Computed values

Calculations on C8 Ta7 V1 (space group P-1) with v2-sregTM yield a density of states within about 0.4 eV of the Fermi energy of 0.351 states/eV per atom.
Calculations on Zr2TiCN2 (space group P3m1) with HSE06 hybrid DFT yield a density of states within about 0.4 eV of the Fermi energy of 0.259 states/eV per atom.
Calculations on Cu7 Ir1 (space group Fm-3m) with SOGGA yield a density of states within about 0.4 eV of the Fermi energy of 0.521 states/eV per atom.
With HSE12s, we obtain for a neutral gold vacancy defect (site 4 of 7) in Au14 In1 Pd1 (space group Amm2) (simulation box of 32 atoms) a density of states within about 0.4 eV of the Fermi energy of 0.225 states/eV per atom.
Calculations on Al3 Ca2 Si4 (space group P2_1) with SCAN+rVV10 yield a density of states within about 0.4 eV of the Fermi energy of 0.334 states/eV per atom.
Calculations on gold at the nickel position (site 7 of 9) in Co3 Fe2 Mn2 Ni9 (space group Pmm2) (doped with 11.1% gold) with MS0 yield a density of states within about 0.4 eV of the Fermi energy of 0.464 states/eV per atom, a spin polarization near E_F of -28.08 %, a total spin moment m_s of the cell of 25.04 μ_B and a largest local spin magnetic moment μ_spin of 3.735 μ_B.
Calculations on strontium at the molybdenum position in beta-molybdenum digermanide (space group I4/mmm) (1 out of 9) with BEEF-vdW yield a density of states within about 0.4 eV of the Fermi energy of 0.322 states/eV per atom.
With r2SCAN+D3(BJ)-ATM, we obtain for In1 Sr2 (space group P31m) a density of states within about 0.4 eV of the Fermi energy of 0.850 states/eV per atom.
With r2SCAN meta-GGA, we obtain for Se1 Ta2 (space group P4/nmm) a density of states within about 0.4 eV of the Fermi energy of 0.556 states/eV per atom.
With r2SCAN+rVV10, we obtain for Mo substituting for Cr in CaCrNiAs2 (space group I-4m2) (1 in 5) (remark: doubtful) a density of states within about 0.4 eV of the Fermi energy of 0.393 states/eV per atom, a spin polarization near E_F of 61.57 %, a total spin moment m_s of the cell of 10 μ_B and a largest local spin magnetic moment μ_spin of 2.898 μ_B.
Calculations on a neutral tantalum vacancy defect in Pd1 Se6 Ta2 (space group C2/m) (simulation box of 27 atoms) with HSE06 hybrid DFT yield a density of states within about 0.4 eV of the Fermi energy of 0.160 states/eV per atom.
With r2SCAN meta-GGA, we obtain for phosphorus at the nitrogen position in tripotassium nitride (K3N) (space group P6_3/mcm) (doped with 25% phosphorus) a density of states within about 0.4 eV of the Fermi energy of 0.771 states/eV per atom.